Relaxed structures from a DFT study of O on N's site next to Si on B's site in BN (F-43m)

They can include metastable forms and reference structures, such as a clean host or a free molecule. Learned potentials proposed many of the starting structures, and made any amorphous part.

A periodic cell (B127N127OSi), relaxed in DD-r2SCAN (22.4% exact exchange):
256
Lattice="-7.1836 7.1836 7.1836 7.1836 -7.1836 7.1836 7.1836 7.1836 -7.1836" pbc="T T T"
N 8.08 6.285 -6.285
B 7.179 5.393 -5.386
N 8.08 4.5 -4.485
N 6.278 6.285 -4.485
B 7.176 3.614 -3.582
B 5.377 5.392 -3.585
B 7.182 7.177 -3.587
B 5.382 8.965 -3.589
N 4.484 2.694 -2.692
N 8.077 2.714 -2.682
N 6.28 4.5 -2.685
N 4.476 6.284 -2.683
N 2.691 8.087 -2.691
N 6.284 8.071 -2.69
B 7.181 1.8 -1.793
B 5.387 3.591 -1.796
B 8.979 3.6 -1.789
B 3.581 5.377 -1.788
B 7.182 5.391 -1.789
B 5.388 7.181 -1.797
B 3.594 8.99 -1.805
N 2.702 2.665 -0.905
N 6.286 2.691 -0.897
N 9.877 2.695 -0.899
N 4.491 4.478 -0.897
N 8.082 4.494 -0.892
N 2.657 6.271 -0.863
N 6.283 6.284 -0.894
N 4.497 8.082 -0.913
N 2.708 9.926 -0.925
B 1.811 9.053 -0.06
B 1.8 1.774 -0.003
B 5.399 1.779 0.001
B 8.978 1.796 -0.002
B 12.562 1.78 -0.003
B 3.628 3.538 -0.002
B 7.184 3.592 0.001
B 1.844 5.191 -0.026
B 5.387 5.382 -0.001
B 3.611 7.19 -0.021
B 7.182 7.181 0.004
B 0.077 7.469 0.079
N 2.759 8.162 0.811
N 4.495 -0.9 0.9
N 8.079 -0.897 0.899
N 11.663 -0.896 0.898
N 2.698 0.884 0.9
N 6.293 0.89 0.899
N 9.869 0.894 0.897
N 13.463 0.887 0.898
N 0.9 2.663 0.901
N 4.512 2.661 0.898
N 8.082 2.694 0.897
N 11.661 2.673 0.898
N 2.757 4.391 0.891
N 6.284 4.487 0.896
N 4.485 6.282 0.893
N 6.281 8.082 0.897
N 0.892 9.908 0.894
O 0.992 5.709 0.994
Si 1.511 7.205 1.513
B 3.597 -1.794 1.801
B 7.184 -1.794 1.8
B 10.762 -1.788 1.799
B 1.799 -0.008 1.8
B 5.394 -0.006 1.801
B 8.973 0.001 1.798
B 12.563 -0.005 1.798
B -0.004 1.774 1.801
B 3.603 1.773 1.801
B 7.185 1.795 1.797
B 10.766 1.786 1.795
B 1.812 3.53 1.814
B 5.393 3.581 1.795
B 8.98 3.595 1.792
B -0.028 5.191 1.846
B 3.595 5.361 1.79
B 7.182 5.391 1.79
B 5.381 7.183 1.791
B 3.605 9.002 1.785
B -0.062 9.053 1.812
B 1.793 10.79 1.795
N 4.494 -2.691 2.7
N 8.078 -2.693 2.7
N 11.658 -2.68 2.699
N 2.7 -0.9 2.702
N 6.29 -0.899 2.701
N 9.868 -0.895 2.7
N 0.898 0.884 2.699
N 4.497 0.888 2.699
N 8.081 0.9 2.697
N 11.664 0.89 2.698
N -0.907 2.665 2.704
N 2.704 2.661 2.705
N 6.288 2.694 2.692
N 9.877 2.695 2.69
N 4.492 4.477 2.692
N 8.081 4.5 2.682
N -0.865 6.271 2.659
N 2.672 6.252 2.673
N 6.279 6.286 2.687
N -2.692 8.087 2.693
N 4.478 8.082 2.682
N -0.926 9.926 2.709
N 2.688 9.884 2.69
N 0.889 4.391 2.759
N 0.809 8.162 2.761
B 3.592 -3.588 3.594
B 7.182 -3.593 3.598
B 10.769 -3.59 3.593
B 1.799 -1.794 3.598
B 5.395 -1.795 3.606
B 8.973 -1.794 3.6
B 3.604 -0.006 3.605
B 7.183 0.004 3.6
B 10.765 0 3.597
B 1.799 1.773 3.605
B 5.389 1.794 3.594
B 8.976 1.806 3.588
B -0.003 3.538 3.63
B 3.593 3.581 3.595
B 7.183 3.608 3.577
B -1.79 5.377 3.583
B 1.789 5.361 3.597
B 5.381 5.389 3.585
B -0.023 7.19 3.612
B 3.566 7.176 3.567
B 7.179 7.182 3.584
B -1.807 8.99 3.595
B 1.783 9.002 3.607
B 5.38 8.978 3.588
N 2.698 -2.691 4.495
N 6.292 -2.691 4.505
N 9.871 -2.701 4.493
N 0.899 -0.9 4.496
N 4.507 -0.897 4.509
N 8.081 -0.893 4.502
N 2.698 0.888 4.499
N 6.288 0.909 4.49
N -2.693 2.694 4.486
N 0.897 2.661 4.513
N 4.489 2.694 4.49
N 8.08 2.73 4.463
N -0.899 4.478 4.492
N 2.69 4.477 4.494
N 6.28 4.501 4.48
N -2.684 6.284 4.478
N 0.891 6.282 4.487
N 4.475 6.286 4.477
N -0.915 8.082 4.498
N 2.68 8.082 4.479
N 6.278 8.075 4.482
N 4.487 9.876 4.489
B 5.389 -3.593 5.391
B 8.98 -3.631 5.369
B 3.604 -1.795 5.397
B 7.196 -1.783 5.42
B 1.799 -0.006 5.396
B 5.421 0.007 5.423
B 8.958 0.021 5.394
B 0 1.779 5.4
B 3.593 1.794 5.391
B 7.179 1.845 5.351
B -1.797 3.591 5.389
B 1.793 3.581 5.395
B 5.381 3.607 5.382
B 8.981 3.621 5.367
B -3.586 5.392 5.379
B -0.002 5.382 5.388
B 3.583 5.389 5.383
B 7.178 5.395 5.38
B -1.799 7.181 5.39
B 1.79 7.183 5.383
B 5.376 7.18 5.378
B -3.59 8.965 5.384
B 3.586 8.978 5.382
N 8.086 1.011 6.215
N 6.28 -4.513 6.281
N 8.09 -2.762 6.262
N 4.504 -2.691 6.293
N 2.699 -0.899 6.291
N 6.346 -0.871 6.348
N 0.897 0.89 6.295
N 4.489 0.909 6.29
N -0.899 2.691 6.287
N 2.69 2.694 6.289
N 6.272 2.726 6.274
N -2.687 4.5 6.282
N 0.895 4.487 6.286
N 4.479 4.501 6.282
N 8.079 4.505 6.277
N -4.486 6.285 6.28
N -0.896 6.284 6.285
N 2.685 6.286 6.281
N 6.278 6.288 6.279
N -2.692 8.071 6.285
N 0.896 8.082 6.283
N 4.48 8.075 6.28
B 3.596 -3.593 7.184
B 7.177 -3.64 7.178
B 1.799 -1.794 7.186
B 5.419 -1.783 7.198
B 3.598 0.004 7.184
B -1.794 1.8 7.183
B 1.795 1.795 7.187
B 5.349 1.845 7.181
B -3.583 3.614 7.177
B -0.001 3.592 7.186
B 3.575 3.608 7.185
B 7.174 3.614 7.176
B -5.387 5.393 7.18
B -1.791 5.391 7.184
B 1.788 5.391 7.183
B 5.378 5.395 7.18
B -3.588 7.177 7.184
B 0.002 7.181 7.184
B 3.582 7.182 7.18
B 7.179 7.178 7.181
N 6.26 -2.762 8.092
N 2.699 -2.693 8.08
N 0.898 -0.897 8.08
N 4.5 -0.893 8.082
N 2.695 0.9 8.082
N 6.213 1.011 8.088
N -2.683 2.714 8.078
N 0.895 2.694 8.084
N 4.461 2.73 8.082
N -4.487 4.5 8.081
N -0.894 4.494 8.084
N 2.68 4.5 8.083
N 6.276 4.505 8.081
B 5.367 -3.631 8.982
B 3.598 -1.794 8.975
B 1.797 0.001 8.975
B 5.392 0.021 8.959
B -0.003 1.796 8.98
B 3.587 1.806 8.977
B -1.791 3.6 8.981
B 1.79 3.595 8.982
B 5.365 3.621 8.983
N 4.491 -2.701 9.873
N 2.698 -0.895 9.869
N 0.896 0.894 9.871
N -0.901 2.695 9.879
N 2.689 2.695 9.878
B 3.591 -3.59 10.771
B 1.797 -1.788 10.764
B 3.596 0 10.767
B 1.794 1.786 10.768
N 2.697 -2.68 11.659
N 0.896 -0.896 11.665
N 2.696 0.89 11.666
N 0.896 2.673 11.663
B 1.796 -0.005 12.564
B -0.005 1.78 12.564
N 0.896 0.887 13.465

A periodic cell (B127N127OSi, charge +2), relaxed in r2SCAN:
256
Lattice="-7.2192 7.2192 7.2192 7.2192 -7.2192 7.2192 7.2192 7.2192 -7.2192" pbc="T T T"
N 8.117 6.318 -6.318
B 7.207 5.434 -5.434
N 8.115 4.517 -4.516
N 6.312 6.322 -4.516
N 4.514 8.125 -4.51
B 7.142 3.705 -3.705
B 5.394 5.437 -3.625
O 8.166 2.752 -2.752
N 4.505 2.71 -2.71
N 6.316 4.514 -2.714
N 4.509 6.32 -2.71
N 2.704 11.728 -2.704
B 3.594 1.803 -1.803
Si 7.2 1.786 -1.786
B 10.848 1.808 -1.808
B 5.365 3.648 -1.81
B 3.597 5.424 -1.809
B 7.222 5.434 -1.808
B 5.414 7.224 -1.808
B 3.61 9.023 -1.806
B 9.119 3.705 -1.728
N 4.506 0.899 -0.899
N 11.728 0.906 -0.905
N 2.705 2.706 -0.902
N 9.928 2.714 -0.902
N 0.903 4.511 -0.903
N 4.498 4.526 -0.905
N 8.128 4.514 -0.902
N 2.705 6.319 -0.906
N 6.32 6.315 -0.905
N 0.902 8.122 -0.903
N 4.514 8.119 -0.905
N 2.706 9.924 -0.902
N 8.196 0.841 -0.841
N 6.255 2.782 -0.841
B 3.596 -0.01 0.01
B 7.209 -0.044 0.045
B 10.837 -0.001 0.001
B 1.8 1.802 0.002
B 5.37 1.795 0.045
B 9.062 1.81 0.049
B 0.002 3.608 -0.001
B 3.597 3.61 0.002
B 7.224 3.648 0.049
B 1.806 5.411 -0.006
B 5.413 5.423 0.001
B 0.003 7.219 -0.004
B 3.613 7.216 -0.008
B 1.807 9.021 -0.009
B 3.607 10.823 -0.001
B 1.799 12.632 -0.001
N 4.506 -0.908 0.908
N 8.119 -0.915 0.916
N 11.729 -0.899 0.899
N 2.702 0.899 0.906
N 6.313 0.899 0.908
N 9.939 0.905 0.916
N 0.902 2.706 0.902
N 4.498 2.706 0.916
N 8.124 2.71 0.909
N -0.899 4.51 0.901
N 2.707 4.51 0.901
N 6.319 4.525 0.916
N 0.905 6.315 0.9
N 4.515 6.316 0.899
N -0.9 8.125 0.905
N 2.711 8.117 0.897
N 0.901 9.926 0.901
N 4.513 9.922 0.901
N 2.702 11.726 0.907
B 3.604 -1.81 1.81
B 7.214 -1.817 1.817
B 10.821 -1.799 1.799
B 1.799 0.001 1.807
B 5.404 -0.01 1.818
B 9.024 -0.002 1.817
B 12.63 0.009 1.801
B -0.001 1.806 1.804
B 3.597 1.8 1.817
B 7.217 1.803 1.82
B 10.838 1.809 1.818
B -1.8 3.611 1.808
B 1.804 3.604 1.804
B 5.412 3.61 1.817
B 9.032 3.618 1.821
B 0.004 5.402 1.795
B 3.615 5.407 1.799
B 7.223 5.424 1.818
B 1.82 7.2 1.783
B 5.422 7.216 1.801
B 0.002 9.027 1.786
B 3.629 9.013 1.785
B 1.801 10.826 1.789
N 4.507 -2.712 2.712
N 8.118 -2.71 2.711
N 11.725 -2.702 2.702
N 2.702 -0.906 2.712
N 6.313 -0.906 2.712
N 9.924 -0.901 2.707
N 0.9 0.902 2.708
N 4.508 0.899 2.712
N 8.12 0.902 2.709
N -0.902 2.708 2.708
N 2.704 2.704 2.711
N 6.316 2.706 2.709
N 9.928 2.71 2.711
N -2.706 4.512 2.71
N 0.904 4.508 2.705
N 4.513 4.51 2.707
N 8.123 4.514 2.711
N -0.9 6.304 2.694
N 2.712 6.311 2.702
N 6.32 6.319 2.71
N 0.908 8.121 2.706
N 4.517 8.117 2.703
N -0.903 9.933 2.706
N 2.711 9.92 2.703
B 1.9 8.947 3.515
B 3.625 -3.612 3.613
B 7.219 -3.612 3.612
B 10.812 -3.601 3.602
B 1.801 -1.789 3.613
B 5.415 -1.807 3.616
B 9.018 -1.804 3.61
B -0.004 0.009 3.607
B 3.607 0.001 3.616
B 7.216 -0.002 3.615
B 10.825 0.006 3.609
B -1.804 1.807 3.612
B 1.802 1.805 3.612
B 5.412 1.803 3.615
B 9.024 1.806 3.614
B -3.609 3.609 3.615
B 0.001 3.605 3.61
B 3.61 3.604 3.61
B 7.22 3.61 3.614
B -1.807 5.403 3.61
B 1.812 5.399 3.602
B 5.42 5.411 3.609
B 0.005 7.171 3.571
B 3.631 7.2 3.594
B -1.854 9.029 3.571
N -0.965 8.06 4.437
N 4.514 -4.512 4.513
N 8.12 -4.513 4.513
N 2.711 -2.703 4.519
N 6.316 -2.708 4.515
N 9.922 -2.705 4.51
N 0.901 -0.9 4.513
N 4.513 -0.901 4.516
N 8.12 -0.902 4.512
N -0.902 0.903 4.512
N 2.706 0.902 4.515
N 6.316 0.902 4.514
N 9.925 0.904 4.511
N -2.707 2.707 4.514
N 0.901 2.706 4.513
N 4.512 2.706 4.512
N 8.12 2.707 4.513
N -0.903 4.51 4.514
N 2.709 4.508 4.51
N 6.317 4.511 4.511
N -2.721 6.304 4.514
N 0.904 6.31 4.51
N 4.515 6.315 4.509
N -4.514 8.121 4.514
N 2.708 8.121 4.506
B 7.22 -5.414 5.415
B 5.423 -3.607 5.418
B 9.019 -3.609 5.413
B 3.629 -1.785 5.426
B 7.22 -1.804 5.415
B 1.807 0.009 5.418
B 5.418 0.004 5.418
B 9.022 0.002 5.412
B 0 1.806 5.415
B 3.61 1.806 5.415
B 7.219 1.805 5.414
B -1.807 3.605 5.417
B 1.804 3.605 5.413
B 5.415 3.608 5.412
B 9.021 3.607 5.415
B -3.622 5.403 5.419
B -0.002 5.399 5.416
B 3.619 5.402 5.41
B 7.218 5.415 5.413
B -1.85 7.175 5.424
B 1.843 7.171 5.409
B 5.418 7.219 5.411
N 8.12 -6.317 6.317
N 6.317 -4.512 6.317
N 4.517 -2.703 6.321
N 2.711 -0.897 6.321
N 6.319 -0.9 6.319
N 0.902 0.903 6.317
N 4.514 0.905 6.319
N -0.903 2.706 6.317
N 2.706 2.708 6.316
N 6.317 2.708 6.316
N -2.711 4.508 6.321
N 0.901 4.51 6.317
N 4.514 4.51 6.314
N 8.119 4.511 6.317
N -4.517 6.313 6.321
N -0.906 6.312 6.32
N 2.72 6.304 6.314
N 6.314 6.319 6.314
B 7.215 -7.215 7.215
B 5.418 -5.411 7.219
B 3.631 -3.594 7.239
B 1.82 -1.783 7.239
B 5.422 -1.8 7.223
B 0.003 0.004 7.219
B 3.613 0.008 7.223
B -1.801 1.802 7.215
B 1.802 1.807 7.218
B 5.414 1.809 7.215
B -0.003 3.605 7.221
B 3.606 3.611 7.214
B 7.215 3.612 7.211
B -1.815 5.401 7.229
B 1.804 5.403 7.221
B 5.411 5.419 7.211
N 6.314 -6.314 8.12
N 4.515 -4.509 8.124
N 2.712 -2.702 8.128
N 0.905 -0.899 8.124
N 4.515 -0.899 8.123
N -0.9 0.9 8.12
N 2.705 0.906 8.12
N 0.9 2.707 8.121
N 4.509 2.711 8.119
N -0.907 4.508 8.126
N 2.705 4.512 8.12
N 6.312 4.516 8.117
B 3.615 -1.799 9.032
B 1.806 0.006 9.027
B 5.413 -0.001 9.015
B 0.001 1.804 9.024
B 3.597 1.809 9.014
B -1.804 3.604 9.026
B 1.799 3.609 9.023
B 5.394 3.625 9.002
N 2.707 -0.901 9.929
N 0.903 0.904 9.927
N 4.498 0.905 9.913
N -0.903 2.705 9.927
N 2.703 2.71 9.925
B 1.804 -1.804 10.834
B 0.002 0.002 10.831
B 3.597 -0.002 10.829
B -1.796 1.802 10.827
B 1.8 1.806 10.829
N 0.902 -0.902 11.733
N -0.902 0.903 11.731
B 1.8 -0.002 12.636

A periodic cell (B127N127OSi), relaxed in r2SCAN:
256
Lattice="-7.2192 7.2192 7.2192 7.2192 -7.2192 7.2192 7.2192 7.2192 -7.2192" pbc="T T T"
N 8.12 6.316 -6.317
B 7.214 5.419 -5.412
N 8.12 4.522 -4.507
N 6.31 6.316 -4.507
B 7.211 3.632 -3.599
B 5.404 5.419 -3.603
B 7.218 7.212 -3.604
B 5.409 9.01 -3.607
N 4.506 2.708 -2.705
N 8.117 2.727 -2.695
N 6.312 4.522 -2.699
N 4.498 6.315 -2.696
N 2.704 8.127 -2.704
N 6.315 8.111 -2.703
B 7.216 1.809 -1.801
B 5.414 3.609 -1.804
B 9.024 3.618 -1.798
B 3.599 5.403 -1.798
B 7.218 5.418 -1.798
B 5.415 7.217 -1.806
B 3.612 9.035 -1.814
N 2.715 2.678 -0.909
N 6.317 2.705 -0.901
N 9.926 2.708 -0.904
N 4.513 4.501 -0.902
N 8.122 4.516 -0.897
N 2.671 6.302 -0.868
N 6.314 6.315 -0.899
N 4.519 8.122 -0.918
N 2.721 9.975 -0.929
B 1.82 9.097 -0.061
B 1.809 1.783 -0.003
B 5.425 1.788 0.002
B 9.022 1.805 -0.002
B 12.624 1.789 -0.003
B 3.646 3.556 -0.001
B 7.219 3.609 0.001
B 1.853 5.217 -0.027
B 5.413 5.409 -0.001
B 3.629 7.226 -0.021
B 7.218 7.217 0.004
B 0.08 7.507 0.082
N 2.775 8.204 0.815
N 4.517 -0.904 0.905
N 8.119 -0.902 0.904
N 11.721 -0.9 0.902
N 2.711 0.889 0.904
N 6.324 0.894 0.903
N 9.918 0.899 0.902
N 13.53 0.891 0.902
N 0.904 2.676 0.906
N 4.534 2.675 0.903
N 8.122 2.708 0.901
N 11.719 2.687 0.902
N 2.77 4.413 0.895
N 6.315 4.509 0.901
N 4.508 6.313 0.897
N 6.313 8.122 0.902
N 0.897 9.958 0.899
O 0.993 5.741 0.994
Si 1.52 7.245 1.522
B 3.614 -1.803 1.81
B 7.22 -1.803 1.809
B 10.815 -1.797 1.808
B 1.808 -0.008 1.809
B 5.421 -0.006 1.81
B 9.018 0.001 1.807
B 12.625 -0.005 1.807
B -0.004 1.783 1.81
B 3.621 1.782 1.81
B 7.221 1.804 1.806
B 10.819 1.795 1.804
B 1.821 3.547 1.823
B 5.42 3.598 1.804
B 9.025 3.613 1.801
B 3.613 5.387 1.799
B 7.217 5.417 1.799
B 5.408 7.219 1.8
B 3.624 9.047 1.794
B -0.062 9.097 1.822
B 1.802 10.844 1.803
B -0.028 5.217 1.855
N 4.516 -2.704 2.713
N 8.118 -2.707 2.714
N 11.716 -2.693 2.712
N 2.713 -0.904 2.715
N 6.321 -0.903 2.714
N 9.916 -0.9 2.713
N 0.903 0.889 2.713
N 4.519 0.892 2.713
N 8.121 0.905 2.71
N 11.722 0.894 2.711
N -0.911 2.678 2.717
N 2.717 2.675 2.718
N 6.319 2.707 2.705
N 9.925 2.708 2.704
N 4.514 4.5 2.705
N 8.121 4.522 2.695
N -0.87 6.302 2.672
N 2.685 6.283 2.687
N 6.311 6.317 2.7
N -2.706 8.127 2.706
N 4.5 8.122 2.695
N 2.702 9.933 2.703
N -0.931 9.975 2.723
N 0.893 4.413 2.772
N 0.813 8.204 2.777
B 3.61 -3.606 3.611
B 7.217 -3.611 3.615
B 10.822 -3.608 3.611
B 1.808 -1.803 3.616
B 5.422 -1.804 3.624
B 9.017 -1.803 3.618
B 3.621 -0.006 3.623
B 7.218 0.004 3.617
B 10.819 0 3.615
B 1.808 1.782 3.622
B 5.416 1.803 3.612
B 9.02 1.815 3.606
B -0.003 3.556 3.647
B 3.611 3.599 3.613
B 7.219 3.626 3.595
B -1.799 5.403 3.601
B 1.797 5.387 3.615
B 5.408 5.415 3.603
B -0.023 7.226 3.631
B 3.583 7.211 3.585
B 7.214 7.217 3.602
B -1.816 9.035 3.613
B 1.792 9.047 3.625
B 5.407 9.022 3.606
N 2.712 -2.704 4.518
N 6.322 -2.705 4.527
N 9.92 -2.715 4.515
N 0.903 -0.904 4.519
N 4.529 -0.901 4.531
N 8.12 -0.897 4.524
N 2.711 0.892 4.521
N 6.319 0.913 4.513
N -2.707 2.708 4.508
N 0.901 2.675 4.535
N 4.511 2.707 4.513
N 8.12 2.743 4.485
N -0.903 4.501 4.515
N 2.703 4.5 4.516
N 6.311 4.523 4.503
N -2.698 6.315 4.5
N 0.895 6.313 4.509
N 4.498 6.317 4.499
N -0.92 8.122 4.521
N 2.694 8.122 4.502
N 6.309 8.115 4.504
N 4.509 9.925 4.511
B 5.416 -3.61 5.418
B 9.024 -3.649 5.395
B 3.622 -1.804 5.423
B 7.231 -1.792 5.447
B 1.808 -0.006 5.422
B 5.448 0.006 5.449
B 9.002 0.02 5.42
B 0 1.788 5.427
B 3.611 1.803 5.417
B 7.215 1.853 5.378
B -1.806 3.609 5.416
B 1.802 3.598 5.421
B 5.408 3.624 5.409
B 9.026 3.639 5.393
B -3.604 5.419 5.405
B -0.002 5.409 5.415
B 3.601 5.415 5.409
B 7.214 5.421 5.406
B -1.808 7.217 5.416
B 1.799 7.219 5.41
B 5.403 7.216 5.404
B -3.608 9.01 5.411
B 3.604 9.022 5.409
N 8.127 1.014 6.246
N 6.311 -4.535 6.312
N 8.13 -2.776 6.292
N 4.525 -2.705 6.324
N 2.713 -0.903 6.322
N 0.902 0.894 6.326
N 4.511 0.913 6.321
N -0.903 2.705 6.319
N 2.703 2.707 6.321
N 6.304 2.74 6.305
N -2.7 4.522 6.313
N 0.899 4.509 6.317
N 4.501 4.523 6.313
N 8.119 4.527 6.309
N -4.509 6.316 6.311
N -0.9 6.315 6.316
N 2.698 6.317 6.312
N 6.309 6.319 6.31
N -2.705 8.111 6.317
N 0.9 8.122 6.314
N 4.502 8.115 6.311
N 6.376 -0.877 6.378
B 7.212 -3.659 7.214
B 3.613 -3.611 7.219
B 1.808 -1.803 7.221
B 5.445 -1.792 7.233
B 3.616 0.004 7.22
B -1.803 1.809 7.218
B 1.804 1.804 7.223
B 5.376 1.853 7.217
B -3.601 3.632 7.213
B -0.001 3.609 7.221
B 3.593 3.626 7.22
B 7.21 3.632 7.211
B -5.414 5.419 7.216
B -1.8 5.418 7.22
B 1.797 5.417 7.219
B 5.405 5.421 7.216
B -3.606 7.212 7.219
B 0.002 7.217 7.219
B 3.6 7.217 7.216
B 7.215 7.213 7.216
N 6.291 -2.776 8.132
N 2.712 -2.707 8.12
N 0.902 -0.902 8.12
N 4.523 -0.897 8.122
N 2.708 0.905 8.122
N 6.245 1.014 8.128
N -2.696 2.727 8.118
N 0.9 2.708 8.124
N 4.484 2.743 8.122
N -4.509 4.522 8.121
N -0.898 4.516 8.124
N 2.694 4.522 8.123
N 6.307 4.527 8.121
B 5.393 -3.649 9.026
B 3.616 -1.803 9.019
B 1.806 0.001 9.019
B 5.418 0.02 9.004
B -0.003 1.805 9.024
B 3.604 1.815 9.022
B -1.8 3.618 9.025
B 1.799 3.613 9.026
B 5.392 3.639 9.027
N 4.513 -2.715 9.922
N 2.711 -0.9 9.918
N 0.9 0.899 9.92
N -0.905 2.708 9.928
N 2.702 2.708 9.927
B 3.609 -3.608 10.824
B 1.806 -1.797 10.817
B 3.613 0 10.82
B 1.802 1.795 10.821
N 2.71 -2.693 11.717
N 0.9 -0.9 11.722
N 2.709 0.894 11.724
N 0.901 2.687 11.72
B 1.805 -0.005 12.627
B -0.005 1.789 12.626
N 0.901 0.891 13.531
